Calculated properties

## Cu₇Y₂ (space group R3̄m), (011̄2)-oriented surface
DFT-r2SCAN results
surface energy γ: 1.39 J/m^2

## InGeTe₂ (space group R3̄m), (101̄7)-oriented surface
r2SCAN+rVV10 results
surface energy γ: 0.39 J/m^2

## ZnPdCa (space group Pnma), (2 1 0)-oriented surface
DFT-r2SCAN results
surface energy γ: 0.91 J/m^2

## Ti₆O₂N (space group P3̄1m), (21̄1̄1)-oriented surface
DFT-r2SCAN results
surface energy γ: 1.91 J/m^2

## ZnAgLi₃ (space group R3m), (202̄5)-oriented surface
DFT-r2SCAN results
surface energy γ: 0.72 J/m^2

## YbBr₂ (space group Pbca), (2 1 0)-oriented surface
DFT-r2SCAN results
remark: perhaps lowered by a distortion
surface energy γ: 0.35 J/m^2

## spinel Ni₃O₄, (3 1 1)-oriented surface
DFT-r2SCAN results
surface energy γ: 1.42 J/m^2

## SrBa₃Sb₂O₉ (space group P1̄), (1 2̄ 0)-oriented surface
DFT-r2SCAN results
surface energy γ: 1.02 J/m^2

## RbPdCd3 (space group R-3m), (0001) surface
r2SCAN+rVV10 results
surface energy γ: 0.63 J/m^2

## Ag₂TeO₄ (space group C2/c), (0 0 1)-oriented surface
DFT-r2SCAN results
remark: may be polar
surface energy γ: 0.66 J/m^2

## Mg₁₆SbS₁₅ (space group Fmm2), (0 1 0)-oriented surface
DFT-r2SCAN results
surface energy γ: 0.60 J/m^2

## ordered Hf₀.₅Ti₀.₅Se₂ (space group P2/m), (1 0 0)-oriented surface
optB86b-vdW results
surface energy γ: 0.20 J/m^2

## Rb₂SeCl₄ (space group P4/mmm), (1 0 0)-oriented surface
DFT-r2SCAN results
surface energy γ: 0.17 J/m^2

## melilite-type ZnBa₂Ge₂O₇, (1 1 0)-oriented surface
DFT-r2SCAN results
surface energy γ: 0.98 J/m^2

## Mo₃B₂ (space group P4/mbm), (1 1 1)-oriented surface
DFT-r2SCAN results
surface energy γ: 3.08 J/m^2

## ordered MgTe₀.₅S₀.₅ (space group I4̄2d), (1 0 2)-oriented surface
r2SCAN+rVV10 results
surface energy γ: 0.58 J/m^2

## ReCaN₃ (space group C2/c), (0 1 0)-oriented surface
DFT-r2SCAN results
surface energy γ: 0.77 J/m^2

## Al₂BaTe₂Se₂ (space group Cccm), (0 1 0)-oriented surface
r2SCAN+rVV10 results
surface energy γ: 0.41 J/m^2

## Ag₃NSeO₃ (space group R3c), (101̄1)-oriented surface
DFT-r2SCAN results
surface energy γ: 0.50 J/m^2

## HgBe26Se27 (space group F-43m), (331) surface
DFT-r2SCAN results
remark: may be polar
surface energy γ: 0.71 J/m^2

## NiMgGeO₄ (space group Imma), (2 1 1)-oriented surface
r2SCAN+U results
surface energy γ: 1.86 J/m^2

## K2P3 (space group Fddd), (113) surface
DFT-r2SCAN results
surface energy γ: 0.27 J/m^2

## Rh₃Zr₂Hf (space group Immm), (1 1 4)-oriented surface
r2SCAN+rVV10 results
surface energy γ: 2.26 J/m^2

## karrooite (MgTi2O5) (space group Cmcm), (100) surface
r2SCAN+rVV10 results
surface energy γ: 1.16 J/m^2